Computed values

Al1 Cu11 Gd1 Nb3 O16 (P1, No. 1) by r²SCAN -> heat of formation -1.59 eV atom⁻¹
Cd2 Na3 O6 Sb1 (C2/c, No. 15) by r²SCAN -> heat of formation -1.67 eV atom⁻¹